Compound; Symmetry; Case; Functional; Remark; Result
wurtzite ZnO; P63mc; As on Zn's site, charge +3; r2SCAN; -; "on-site force constant of As (softest direction) 42.8 eV/Å²; on-site force constant of As (intermediate direction) 44.9 eV/Å²; on-site force constant of As (stiffest direction) 44.9 eV/Å²"
gaseous La(NH2)3⁻; -; doublet, anion of: triamidolanthanum; ωB97X-D3(BJ); -; "La-N distance (center to ligand) 2.351 Å; N-La-N angle 110 degrees"
reaction LaBr2(g) + e⁻ → LaBr(g) + Br⁻(g); -; -; PBE0-D3(BJ)//ωB97X-D3(BJ); "not checked against measurements; a ground state's spin is unsure"; thermochemical threshold energy at 0 K 1.31 eV
SiMe3(NEt2) adsorbed on hydroxylated monoclinic ZrO2(-111), with 4.5 bridging OH per nm²; -; 0.75 intact molecules per nm²; r²SCAN+rVV10; -; "deformation energy of the surface 0.18 eV; deformation energy of the adsorbate 0.08 eV; interaction energy of the deformed adsorbate and surface -1.18 eV; nonlocal dispersion term of the adsorption energy -0.56 eV"
amorphous-phase Ir35Si65; -; melt-and-quench method; r²SCAN on PBEsol geometries; a learned potential made the glass; density of states at the Fermi level 0.23 states/(eV atom)
interstitial O in amorphous In-Ga-Zn-O with an In:Ga:Zn atomic ratio of 1:1:2; -; at a site where it rests at charge 0 as a peroxide ion, with O bonded to Zn at 1.98 Å, In at 2.30 Å, In at 2.33 Å, and O bonded to Zn at 2.05 Å, Zn at 2.30 Å, Fermi level at the conduction band minimum, against ½O2; r2SCAN; "a learned potential made the glass; not checked against measurements, and a related check on crystals missed; one site in one model; the holes would rather be in the valence band"; formation energy (charge 0) 0.77 eV
gas-phase reaction Se(OiPr)2 + NH3 → Se(NH2)(OiPr) + iPrOH; -; -; PBE0-D3(BJ); not checked against measurements; "reaction enthalpy at 298 K -5.1 kJ/mol; reaction entropy at 298 K and 1 bar 41 J/(mol K)"
monoclinic HfO2 (P21/c) missing 6.25% of its O atoms, with the resulting vacancies uncompensated; -; Hf32O60 supercell, cell shape and volume relaxed to zero stress; r2SCAN; not checked against measurements; "mean static permittivity (at fixed strain) 18.0; mean optical permittivity 5.37; lowest principal static permittivity (at fixed strain) 14.5; middle principal static permittivity (at fixed strain) 18.8; highest principal static permittivity (at fixed strain) 20.8"